r²SCAN on HSE06 geometries run on cubic MgO [Fm-3m, cubic], Nb_{Mg}, charge 0, spin 3/2, about Oh symmetry, nucleus: Nb with 6 O at 2.21 Å, part of the defect and with the most spin (remark: transition-metal guests' couplings missed their lab check; the orbital term is left out, and may be large; in a test radical the isotropic part was over 25% off the all-electron value) finished: axial ⁹³Nb hyperfine coupling b (A∥ = a + 2b) = 0.00 MHz
DD-PBE0 on HSE06 geometries run on monoclinic HfO2, Nb_{Hf}-La_{Hf}, charge -1, spin 1/2, about C1 symmetry, nucleus: Nb with 7 O at 1.97 to 2.27 Å, part of the defect and with the most spin (remark: transition-metal guests' couplings missed their lab check; the orbital term is left out, and may be large) finished: axial ⁹³Nb hyperfine coupling b (A∥ = a + 2b) = -100 MHz